{"formula": "single-layer GeSe with the SnS-type structure", "case": "under -2% biaxial strain, homogeneous polarization switching with fixed lattice constants", "xc": "DFT (r2SCAN)", "remark": "not checked against measurements; the gap closes away from the polar form, so it's sensitive to the k-mesh", "activation barrier for polarization switching [meV per 4-atom cell]": 448.52}
{"formula": "monolayer SnS in the SnS-type structure", "case": "under -4% biaxial strain, homogeneous polarization switching with fixed lattice constants", "xc": "HSE06 on r²SCAN+rVV10 geometries", "remark": "not checked against measurements; not at this method's own saddle", "activation barrier for polarization switching [meV per 4-atom cell]": 36.60}